Calculated properties

amorphous InGaZnO4 quenched at 3 K/ps, H atom (neighbours In at 1.89 Å (which has 5 O), In at 2.04 Å (5 O); nearest O at 2.42 and 2.49 Å) at interstitial H (charge -1; as H on metal; nearest metals In at 1.9 Å, In at 2.0 Å, Ga at 2.7 Å, Ga at 2.8 Å and Zn at 3.0 Å) / r2SCAN meta-GGA (remark: such values missed their lab check, which had only other elements; a learned potential made the glass; usually not the lowest form at this charge) / electric quadrupole coupling constant C_Q of the ²H nucleus 0.035 MHz / asymmetry parameter of the nuclear quadrupole interaction 0.67